First-principles data

With r2SCAN+rVV10, we obtain for the band of the Si-H stretch of SiH bonded to three Si (one mode per cell) at the reacting site after the step Si2H5* → SiH* + SiH4(g) (at two bonded surface atoms (Si-Si2H5 and Si-H)) on Si(110) slab with H atoms on the remaining surface sites (1.3 nm² cell) (remark: not checked against measurements; this method's intensities are noisy on Si and Ge, and weak ones by twofold or more; the product may have lower forms) an IR intensity per cell with the field normal to the surface of 6.0 km/mol.

With rev-vdW-DF2, we obtain for the band of the C-H stretch of CH bonded to two C and Hf (5 modes per cell) at the reacting site before the step O-H* + O-Hf(C5H5)(NMe2)2* → (O)2Hf(C5H5)(NMe2)* + HNMe2 (earlier: HfCp(NMe2)3 binds at O-H and loses NMe2 as HNMe2) on SiO2 (amorphous, surface OH: 4.1 nm⁻²) (1.5 nm² cell) (remark: not checked against measurements; one small patch, and a learned potential made the glass) an IR intensity per cell with the field normal to the surface of 1.4 km/mol.